Computed values

We ran LDA on r²SCAN+rVV10 geometries on a substrate-free HfO2 film 6 cation layers thick, cut parallel to the (101) plane of the tetragonal P42/nmc crystal (indexed on a 3.6 × 3.6 × 5.2 Å cell, bare, doped with 1 Ta for Hf and 1 N for O per 45 Å² cell, dopants in the outermost cation layer) (remark: not checked against measurements; the doped film is only metastable) and found that its solution energy (taking up monoclinic TaON and giving off monoclinic HfO2) is 0.365 eV per Ta and its ΔE_vac(doped) − ΔE_vac(undoped) with ΔE_vac taken as dopant-side face minus far face is 0.06 eV. We ran r²SCAN on off-center H_Al in niobium trialuminide (No. 139) (Al on 4d in the ideal crystal, tetragonal D0_22 polymorph) (remark: not checked against measurements) and found that its formation energy relative to the most stable H site in the extreme Al-rich limit, where a native defect has zero formation energy is 2.65 eV, its formation energy relative to the most stable H site in the extreme Nb-rich limit, where a native defect has zero formation energy is 1.25 eV and its E_f − E_f,min for H sites at mid-range chemical potentials is 1.80 eV. When a Ga atom (bonded to 3 C, and to 2 Ni of the surface) of intact adsorbed GaEt3 on pristine NiSi(010) in the Pnma setting with b as the smallest lattice parameter (areal coverage of 0.89 per square nanometer) is calculated with PBEsol ΔSCF on r²SCAN+rVV10 geometries (remark: not checked against measurements; the thin slab distorts; the surface is metastable, as it has a lower form; partly dissociated, with a bond stretched by over 18%; at best metastable, as a reacted form is lower), the core-level Ga 2p3/2 binding-energy shift (relative to Ga bonded to 3 C in gaseous GaEt3, after adding the adsorbate-free surface's work function) is -1.80 eV. When dissolved Co in Os (P63/mmc) is calculated with RPBE on r²SCAN geometries (remark: the same calculation in r2SCAN missed its lab check on differences between solutes), the Q_vac (equilibrium, from the most stable site) is 5.61 eV.